Computed values

compound & space group & system & method & remark & result \\
\hline
cubic BP & - & -2.4% (111) biaxial strain & PET-MAD-S 1.6 (machine-learned potential) & - & elastic strain energy 19.74 meV/atom; average in-plane stress (tensile positive) -11.88 GPa \\
Bi3SbS3Te3 & Pm & -1.6% uniaxial strain along [010] & rVV10 & - & elastic strain energy 1.504 meV/atom; tension-positive uniaxial stress -0.978 GPa \\
cassiterite (SnO2) & - & -1.5% axial strain in the [110] direction & mBEEF & - & elastic strain energy 4.191 meV/atom; tension-positive uniaxial stress -6.247 GPa \\
wurtzite MgSe & #186 & +2.4% equibiaxial strain in (10-10), other strain components zero & PET-MAD-S 1.6 (machine-learned potential) & - & elastic strain energy 9.743 meV/atom; average in-plane stress (tensile positive) 2.359 GPa \\
half-Heusler TiPtGe & #216 & +1.5% axial strain in the [110] direction & WC & - & elastic strain energy 1.997 meV/atom; tension-positive uniaxial stress 2.684 GPa \\
BN & F-43m & -1.2% uniaxial strain along [001] & non-SCC DFTB (tight binding) & - & elastic strain energy 1.797 meV/atom; tension-positive uniaxial stress -7.585 GPa \\
YScIn2N4 & #12 & +2.4% (001) biaxial strain & r²SCAN & - & elastic strain energy 13.33 meV/atom; average in-plane stress (tensile positive) 6.438 GPa \\
CuF3 & #182 & -2% (10-10) biaxial strain & GGA-PBEsol & - & elastic strain energy 4.013 meV/atom; average in-plane stress (tensile positive) -3.006 GPa \\
Al3P2Sb & I-4m2 & +2% uniaxial strain along [001], other dimensions held & r²SCAN & - & elastic strain energy 3.280 meV/atom; tension-positive uniaxial stress 2.260 GPa \\
Ba2ScSbO6 & #225 & +2.25% equibiaxial strain in (001), other strain components zero & r²SCAN & - & elastic strain energy 15.07 meV/atom; average in-plane stress (tensile positive) 7.241 GPa \\
NaLa2TaO6 & #14 & +0.75% shear deformation between [010] and [100] & r²SCAN & - & elastic strain energy 0.137 meV/atom; stress in shear 0.422 GPa \\
ordered MgSn0.5Si0.5N2 & #121 & -4.5% axial strain in the [100] direction & r2SCAN+D3(BJ) & - & elastic strain energy 7.836 meV/atom; tension-positive uniaxial stress -4.253 GPa \\
La3YS6 & #156 & -1% (11-20) biaxial strain & GAM & - & elastic strain energy 1.335 meV/atom; average in-plane stress (tensile positive) -0.584 GPa \\
KAuC2 & #131 & +2.4% (001) biaxial strain & WC & - & elastic strain energy 18.44 meV/atom; average in-plane stress (tensile positive) 4.826 GPa \\
triclinic CaGe2O5 & - & -2% (100) biaxial strain & rigid-ion Morse (force field) & doubtful & elastic strain energy 8.849 meV/atom; average in-plane stress (tensile positive) -6.074 GPa \\
WZ GaAs & - & -3% (11-20) biaxial strain & PET-OMAD-S+D3(BJ) (machine-learned potential) & - & elastic strain energy 16.71 meV/atom; average in-plane stress (tensile positive) -4.078 GPa \\
Ga3TeSe2 & #8 & -1% (001) biaxial strain & PET-OMAD-S+D3(BJ) (machine-learned potential) & - & elastic strain energy 1.215 meV/atom; average in-plane stress (tensile positive) -0.812 GPa \\
ordered Sn0.125Si0.875 & #121 & -3% (001) biaxial strain & MACE-MPA-0 (machine-learned potential) & - & elastic strain energy 14.62 meV/atom; average in-plane stress (tensile positive) -3.450 GPa \\
ramsdellite TiO2 & - & +2.4% (100) biaxial strain & vdW-DF3-opt1 & - & elastic strain energy 9.205 meV/atom; average in-plane stress (tensile positive) 5.429 GPa \\
FeNi3Al4 & #123 & -1.2% (100) biaxial strain & PET-OMAD-S (machine-learned potential) & - & elastic strain energy 1.575 meV/atom; average in-plane stress (tensile positive) -1.836 GPa \\
ordered In0.5Al0.5P0.5As0.5 & #156 & -3% axial strain in the [1-100] direction & PET-OMat-S (machine-learned potential) & - & elastic strain energy 6.445 meV/atom; tension-positive uniaxial stress -2.703 GPa \\
KGaSe2 & #15 & +2.4% (001) biaxial strain & GGA-PBEsol & - & elastic strain energy 2.504 meV/atom; average in-plane stress (tensile positive) 0.537 GPa \\
LuCoC2 & #38 & +1.5% shear deformation between [001] and [010] & PET-OMat-S (machine-learned potential) & - & elastic strain energy 1.155 meV/atom; stress in shear 2.164 GPa \\
AlGa2NAs2 & #44 & +0.75% axial strain in the [100] direction & r²SCAN & - & elastic strain energy 0.529 meV/atom; tension-positive uniaxial stress 1.259 GPa \\